First-principles data

Q: What does GGA-PBEsol give for Bi₃Mn₆S₂Se (C2/m)?
A: The magnetic moment is 1.69 μB/atom.

Task: estimate the LDA result for Br₆MnNa₂Sn (R3).
Answer: magnetic moment 0.50 μB/atom

Task: estimate the vdW-DF-cx result for Cu₅W (R32) (on the lattice of WPt5).
Answer: magnetic moment 0.00 μB/atom

Q: What does r²SCAN give for F₄Tl₂V (I4/mmm) (+1.6% biaxial strain in the (001) plane)?
A: The magnetic moment is 0.43 μB/atom.